First-principles data

B1 Si2 Ta3 Ti3 (P31m, trigonal), 2 + 2 superlattice; PET-OMAD-S (machine-learned potential); volume 14.7 Å³/atom